First-principles data

| Formula | Space group | Case | Method | Remark | Ionization potential [eV] |
|---|---|---|---|---|---|
| zircon-type EuCrO₄ (1 0 0) | - | 3.6 Å film | HSE | - | 5.06 |
| Ba₂TiS₃Se (0 1 0) | No. 71 | 9.8 Å film | HISS | - | 5.12 |
| ZnGeO₃ ilmenite (101̄1) | - | 4.1 Å film | HSEsol | - | 7.47 |
| BaAl₂S₄ | - | (100) slab, about 8 Å thick (on the ordered crystal's own axes) | HSE | - | 7.01 |
| Pb2SnSSe2 | P-3m1 | (11-20) surface, 4.2 Å film | HISS | - | 5.17 |
| Cd2SnS2Se | P3m1 | (11-20) surface, 4.0 Å film | WC | - | 5.50 |
| In3SeF7 | P3m1 | sheet, 1 layer | r2SCAN+D4 | doubtful | 7.89 |
| CdInPSe (112̄0) | No. 160 | 8.4 Å film | GGA-PBEsol | - | 5.50 |
| MgPbSnS₃ (112̄0) | No. 156 | 4.0 Å film | HISS | - | 5.79 |
| SrO₂ (0 1 0) | No. 71 | 10.9 Å film | PBEsol+D3(BJ) | - | 3.64 |
| HfO2 | Pmn21 | (100) surface, 8.5 Å film | r²SCAN | - | 5.47 |
| In₃GaP₂Sb₂ (112̄0) | No. 160 | 10.8 Å film | HSE | - | 5.16 |